hybrid DFT (HSE06) run on TiPtMg2Cs2Sb2O12 in P-1, triclinic finished: calculated least direct gap = 3.29 eV
hybrid DFT (HSE06) run on Tl2GeO3 in R-3m, rhombohedral, NSP calculation finished: calculated least direct gap = 3.65 eV, density = 6.01 g/cm³
hybrid DFT (HSE06) run on Tm3Bi13O24 in R3 (remark: 4f levels left out) finished: calculated least direct gap = 3.57 eV
hybrid DFT (HSE06) run on AlBeNaTe3 in C2/c, monoclinic finished: calculated least direct gap = 2.52 eV, calculated band gap with spin-orbit coupling = 2.29 eV
hybrid DFT (HSE06) run on ZnGe2F6 in Pmn21, orthorhombic finished: calculated least direct gap = 5.86 eV, calculated band gap with spin-orbit coupling = 5.78 eV
hybrid DFT (HSE06) run on Cd3Ga2S6 in Fdd2 finished: calculated least direct gap = 2.57 eV
hybrid DFT (HSE06) run on SnK4S4 in P-421c, tetragonal finished: calculated least direct gap = 3.53 eV, calculated band gap with spin-orbit coupling = 3.52 eV
hybrid DFT (HSE06) run on CaSrBN2Cl in P21/m, monoclinic finished: calculated least direct gap = 3.89 eV
hybrid DFT (HSE06) run on PaBiO4 in I41/amd, tetragonal finished: calculated least direct gap = 3.70 eV
hybrid DFT (HSE06) run on CdTe finished: calculated least direct gap = 1.51 eV, calculated band gap with spin-orbit coupling = 1.21 eV [experiment: band gap = 1.44 eV (298 K), band gap = 1.5 eV (bulk)]
hybrid DFT (HSE06) run on CaBaSi in P4/nmm, tetragonal finished: calculated least direct gap = 0.42 eV, calculated band gap with spin-orbit coupling = 0.40 eV
hybrid DFT (HSE06) run on DyCsTe4 in P4/nbm, tetragonal (remark: 4f levels left out) finished: calculated least direct gap = 1.49 eV, calculated band gap with spin-orbit coupling = 0.64 eV
hybrid DFT (HSE06) run on GaBeSiN3 in Cc, monoclinic finished: calculated least direct gap = 5.80 eV, calculated band gap with spin-orbit coupling = 5.80 eV, density = 4.46 g/cm³, energy above competing phases = 31 meV/atom
hybrid DFT (HSE06) run on Ga2Y2SrO7 in I4/mmm, tetragonal finished: calculated least direct gap = 3.36 eV
hybrid DFT (HSE06) run on Si2O9P2 in P1, triclinic finished: calculated least direct gap = 7.76 eV
hybrid DFT (HSE06) run on PbSiO3 in P2/c finished: calculated least direct gap = 4.35 eV, calculated band gap with spin-orbit coupling = 4.10 eV, density = 6.14 g/cm³, energy above competing phases = -14 meV/atom [experiment: density = 6.49 g/cm³ (crystalline)]
hybrid DFT (HSE06) run on Cu2CdGeTeSe3 in Cm finished: calculated least direct gap = 0.79 eV
hybrid DFT (HSE06) run on RhAlBiYO6 in P-1, triclinic finished: calculated least direct gap = 3.38 eV, calculated band gap with spin-orbit coupling = 2.98 eV
hybrid DFT (HSE06) run on TiAlCsO4 in Pna21, orthorhombic finished: calculated least direct gap = 6.22 eV, calculated band gap with spin-orbit coupling = 6.22 eV
r2SCANh run on Cr3Lu2O12 in Fddd, orthorhombic finished: calculated least direct gap = 3.09 eV, density = 5.13 g/cm³, energy above competing phases = -17 meV/atom
hybrid DFT (HSE06) run on PbBaS2 in P21/c, monoclinic finished: calculated least direct gap = 2.16 eV
DFT (PBEsol) run on YSiO in R-3m, rhombohedral finished: calculated least direct gap = 1.21 eV
hybrid DFT (HSE06) run on TaW3TcO15 in P21 finished: calculated least direct gap = 1.75 eV
hybrid DFT (HSE06) run on NiHgF6 in R-3, rhombohedral finished: calculated least direct gap = 3.40 eV, calculated band gap with spin-orbit coupling = 3.31 eV